DFT results

When a thin (110)-oriented layer of PtRh<sub>8</sub> (approx. thickness: 11 Å, orientation: {100} (parent cubic basis), substitution: Au for outermost Rh) is calculated with hybrid DFT (HSE06), the density of states within about 0.2 eV of the Fermi level is 0.802 states/eV per atom.
We ran DFT-LDA on Ga<sub>2</sub>SiTe (I-42d) and found that its computed band gap is 0.73 eV.
We ran WC on the (010) surface plane of MgLiCl<sub>2</sub>Br (P2<sub>1</sub>/m) (9.4 Å thin film) and found that its electron affinity is 2.08 eV.
When a neutral Te vacancy (site 2 of 4) in Cd6SSeTe4 (Cm) (24-atom cell) is calculated with hybrid DFT (HSE06), the computed widest gap near the Fermi level is 1.428 eV and the computed gap between filled and empty levels is 1.428 eV.
When AlLiFr<sub>2</sub>F<sub>6</sub> (P-3m1) is calculated with hybrid DFT (HSE06), the computed widest gap near the Fermi level is 8.425 eV and the computed gap between filled and empty levels is 8.425 eV.
When the (11-20) surface of TlCdCrCl6 (P312) (9.7 Å film) is calculated with DFT (PBEsol), the electron affinity is 5.49 eV.
When Ga<sub>2</sub>CuSc<sub>2</sub> (P4/mbm) is calculated with HSE12s, the computed band gap is 0.00 eV.
We ran v2-sregTM on a neutral Fe-on-Cr antisite (next to 4 Al and 4 Cr) in Cr2FeAl (F-43m) (32-atom cell) (remark: doubtful) and found that its density of states within about 0.4 eV of the Fermi level is 0.779 states/eV per atom, its spin polarisation near the Fermi level is -84.45 %, its net spin moment of the cell is 6.035 μB and its largest spin moment on one atom is 1.754 μB.
We ran DFT (PBEsol) on the (110) surface plane of Heusler InNi<sub>2</sub>Mg (4.3 Å thin film) and found that its density of states within about 0.2 eV of the Fermi level is 0.610 states/eV per atom.
When the (100) surface plane of SnAu<sub>3</sub>Pd<sub>4</sub> (I4/mmm) (8.4 Å thin film) is calculated with r²SCAN+D3(BJ), the work function is 4.96 eV.
When the (111) surface plane of Bi<sub>3</sub>Ba (Pm-3m) (11.7 Å thin film) is calculated with HISS (remark: doubtful: it includes the strain energy of another functional's geometry), the surface energy is 0.29 J/m2.
When Pb<sub>2</sub>Cd<sub>2</sub>RbCs<sub>3</sub> (Pm) is calculated with r²SCAN50, the computed widest gap near the Fermi level is 2.374 eV and the computed gap between filled and empty levels is 2.374 eV.
When the point defect Cl<sub>S</sub> (site 2 of 5) in a sheet of Sn<sub>4</sub>ZrS<sub>10</sub> (on 1 of 20 sublattice sites) is calculated with DFT (r2SCAN) (remark: doubtful), the net spin moment of the cell is 0.333 μB and the largest spin moment on one atom is 0.038 μB.
When the (100) surface plane of Ga<sub>2</sub>AgAsSe<sub>2</sub> (I-4m2) (4.0 Å thin film) is calculated with DFT (PBEsol), the surface energy is 0.40 J/m2.
We ran DFT (r2SCAN) on the (11-20) surface plane of LuFrS<sub>2</sub> (R-3m) (9.9 Å thin film) and found that its ionization energy is 4.03 eV.
We ran PET-OMat-S (machine-learned potential) on the point defect Ge<sub>P</sub> (site 2 of 4) in AlGa<sub>6</sub>P<sub>4</sub>As<sub>3</sub> (Imm2) (on 1 of 8 sublattice sites) and found that its substitution energy is 1.31 eV.